DFT results

DSH run on GaAl5N5P in Cm, C substituting for N (site 2 of 5), 1 in 15 (remark: doubtful) finished: theoretical width of the largest electronic gap close to EF = 0.986 eV, total magnetic moment per cell = 0.000 μ_B, largest local spin magnetic moment μ_spin = 0.000 μ_B